Calculated properties

rev-vdW-DF2 predicts that the SiH3N(CH3)2* → SiH2N(CH3)2* + H* step on the Si-terminated IrSi(011) slab (axes b < a < c) (remark: not checked against measurements; a pose with a barely broken bond is lower) has a surface reaction energy ΔE, each adsorbate in its own cell of -1.52 eV. r2SCAN+rVV10//rev-vdW-DF2 gives the reaction CH3O* → HCHO* + H* on Si/Ti-terminated C54-TiSi2(131) (axes a < b < c) (remark: not checked against measurements) a surface reaction energy ΔE, each adsorbate in its own cell of 0.45 eV. RPBE//rev-vdW-DF2 predicts that the reaction Ru(CO)2* → Ru(CO)* + CO* on Al-terminated RuAl(100) (remark: this method puts whole depositions too far uphill) has a surface reaction energy ΔE, each adsorbate in its own cell of 1.35 eV. rev-vdW-DF2 gives the reaction Al(CH3)2F* → Al(CH3)2* + F* on Mo(111) (remark: this method puts whole depositions too far uphill) a surface reaction energy ΔE, each adsorbate in its own cell of 0.56 eV. optB88-vdW//rev-vdW-DF2 predicts that the reaction HCOO* → CO2* + H* on Ru(10-11) (remark: not checked against measurements) has a surface reaction energy ΔE, each adsorbate in its own cell of 0.10 eV. RPBE//rev-vdW-DF2 gives dissociation of adsorbed CO into C* and O* on Rh(211) (remark: not checked against measurements) a surface reaction energy ΔE, each adsorbate in its own cell of 0.75 eV. r2SCAN+rVV10//rev-vdW-DF2 predicts that the splitting of adsorbed SiI2N(C(CH3)(NCH3))(CH3) into surface-bound SiI2 and N,N'-dimethylacetamidinate fragments on the NiSi(111) face terminated by both nickel and silicon (Me-amd: N,N'-dimethylacetamidinate) (remark: not checked against measurements; the surface itself rearranges; a bond is so stretched that an adsorbate may be little more than its pieces) has a surface reaction energy ΔE, each adsorbate in its own cell of -0.67 eV. optB88-vdW//rev-vdW-DF2 gives the reaction NHN* → NH* + N* on Ni(111) (remark: not checked against measurements) a surface reaction energy ΔE, each adsorbate in its own cell of -1.36 eV. PBE0-D3(BJ) on r2SCAN+rVV10 geometries gives the reaction Si-Si + HF → Si-F + H-Si of one molecule with one Si-Si bond in hydrogenated amorphous silicon (a-Si:H) containing 10% hydrogen (H12Si108 supercell) (one site selected for a low TS, d(Si–Si) = 2.45 Å, neighbors: 4 Si (attacked atom), 4 Si (leaving atom), angles to the bond at the leaving atom = 102°, 114°, 118°) (remark: the same calculation in r2SCAN+rVV10 missed its lab check on reaction energies; a learned potential made the glass; some cells of the glass have a lower form) a ΔE_rxn (vs. free molecule + empty glass, negative = favourable) of -0.76 eV. rev-vdW-DF2 predicts that the reaction cyclo[C(O)CH2CHCHCHCHCHCH]* → cyclo[C(O)CHCHCHCHCHCHCH]* + H* on Cu(111) (remark: not checked against measurements) has a surface reaction energy ΔE, each adsorbate in its own cell of 0.17 eV. RPBE//rev-vdW-DF2 predicts that the reaction NH3* + I* → NH2* + HI* on Ir(111) (remark: not checked against measurements) has a surface reaction energy ΔE, each adsorbate in its own cell of 2.07 eV. rev-vdW-DF2//r2SCAN+rVV10 predicts that the reaction O-H* + MoCl5 → O-MoCl4* + HCl on amorphous WO3 with 4.1 OH per nm² (a model of tungsten's native oxide) (1.46 nm² cell) (remark: not checked against measurements; one patch of a glass that a learned potential made) has an energy change of reaction from isolated reactants to adsorbed products of -0.12 eV, a reaction energy between isolated reactants and isolated products of 0.22 eV, a reaction energy between isolated reactants and isolated products, surface annealed of 0.15 eV and a reaction energy for desorption of the gaseous product of 0.34 eV. r2SCAN+rVV10 predicts that the reaction H* + H* → H2(g) (recombinative desorption) with one atom from each of two neighbouring top atoms that aren't dimerised (GeH-H and GeH-H) on H-covered Ge(001)-2×1, strained by +1.5% in its plane (2.64 nm² cell) (remark: not checked against measurements) has a ΔE to the non-interacting products (reaction energy) of -0.01 eV, a reaction energy, final state = products on the surface before desorption of -0.02 eV and an energy cost of desorbing the gaseous product from the surface of 0.01 eV. rev-vdW-DF2//r2SCAN+rVV10 gives the reaction O-H* + Hf(NMe2)4 → O-Hf(NMe2)3* + HNMe2 (Hf(NMe2)4 = tetrakis(dimethylamido)hafnium) at a full inhibitor layer of 3-hexyne (bound by hexyne + H* → C6H11*; 2.7 per nm²) on OH-terminated amorphous TiO2 (4.1 OH nm⁻²) (1.46 nm² surface unit cell) (remark: not checked against measurements; one patch of a glass that a learned potential made) a reaction energy between isolated reactants and isolated products of -0.22 eV. r2SCAN+rVV10 predicts that the reaction O-H* + Hf(NMe2)4 → O-Hf(NMe2)3* + HNMe2 (Hf(NMe2)4 = tetrakis(dimethylamido)hafnium) on amorphous Ta2O5 with 4.7 OH per nm² (1.27 nm² cell) (remark: not checked against measurements; one patch of a glass that a learned potential made; the slab has a lower form) has an energy change of reaction from isolated reactants to adsorbed products of -2.66 eV, a reaction energy between isolated reactants and isolated products of -1.81 eV and a reaction energy for desorption of the gaseous product of 0.85 eV. r2SCAN on r2SCAN+rVV10 geometries predicts that the reaction Si-C + NH3 → Si-NH2 + H-C of one molecule with one Si-C bond in hydrogenated amorphous SiCN with 39 atomic percent hydrogen (simulated as Si36N22C28H54) (scission of one 1.96 Å bond chosen for its low-lying transition state, with 1 N and 3 C around the attacked silicon and 1 H and 3 Si around the leaving carbon, whose other bonds lie 102°, 111° and 121° from it) (remark: the same calculation in r2SCAN+rVV10 missed its lab check on reaction energies; the glass is a bond-switching model) has a ΔE_rxn (vs. free molecule + empty glass, negative = favourable) of -0.63 eV. r2SCAN+rVV10 predicts that the reaction B-O + H2O → B-OH + H-O of one molecule with one B-O bond in B/P co-doped amorphous silica (3 B and 2 P per 14 Si, Si28B6P4O75 supercell) (minimum from a search over such bonds) (remark: this method missed its lab check on reaction energies; the glass is a bond-switching model) has a ΔE_rxn (vs. free molecule + empty glass, negative = favourable) of -0.92 eV. r2SCAN+rVV10//rev-vdW-DF2 gives the decomposition of chemisorbed or physisorbed CH3OH to surface-bound CH2OH and H on N/Ti-terminated TiN(100) (remark: not checked against measurements) a surface reaction energy ΔE, each adsorbate in its own cell of 0.78 eV. RPBE//rev-vdW-DF2 predicts that SiH2N(C(CH3)(NCH3))(CH3)* → Me-amd* + SiH2* on Ni-terminated δ-Ni2Si(100) (b < a < c) (Me-amd: N,N'-dimethylacetamidinate) (remark: not checked against measurements) has a surface reaction energy ΔE, each adsorbate in its own cell of 0.06 eV. rev-vdW-DF2//r2SCAN+rVV10 predicts that the reaction Cl* + H* → HCl(g) (recombinative desorption; both atoms leave one Si atom) with both atoms from the first of two neighbouring top atoms that aren't dimerised (SiH-Cl and SiH-H) on otherwise H-terminated Si(001)-2×1 with +1.5% in-plane strain (surface cell area 2.44 nm²) (remark: not checked against measurements) has a ΔE to the non-interacting products (reaction energy) of 2.29 eV, a reaction energy, final state = products on the surface before desorption of 2.01 eV and an energy cost of desorbing the gaseous product from the surface of 0.28 eV. r2SCAN+rVV10//rev-vdW-DF2 predicts that the reaction Rh(acac)2* + H* → Rh(acac)* + Hacac* on Al/Rh-terminated RhAl(110) (Hacac: acetylacetone (enol), acac: acetylacetonate) (remark: this method puts whole depositions too far uphill) has a surface reaction energy ΔE, each adsorbate in its own cell of 0.44 eV. r2SCAN+rVV10 predicts that the reaction [C4H9S]* + Hf(OtBu)4 → OtBu* + [C4H9S]Hf(OtBu)3 (Hf(OtBu)4 = tetrakis(tert-butoxo)hafnium) at a full inhibitor layer of butanethiol (bound by BuSH + OH* → C4H9S* + H2O; 3.3 per nm²), less one molecule per cell, on OH-terminated amorphous HfO2 (6.7 OH nm⁻²) (1.19 nm² surface unit cell) (remark: not checked against measurements; one patch of a glass that a learned potential made) has a reaction energy between isolated reactants and isolated products of 1.24 eV. r2SCAN+rVV10 gives the reaction Cl* + H* → HCl(g) (recombinative desorption) at two neighbouring atoms of a step's edge (Si-Cl and Si-H) on otherwise H-passivated 4H-SiC(000-1) surface with bilayer-high steps (surface cell area 2.62 nm²) (remark: not checked against measurements) a ΔE to the non-interacting products (reaction energy) of 4.14 eV. r2SCAN+rVV10//rev-vdW-DF2 gives the reaction 2 NH2* → NH3* + NH* on Hf/N-terminated HfN(100) (remark: not checked against measurements; the program warned about an electronic state) a surface reaction energy ΔE, each adsorbate in its own cell of 1.15 eV.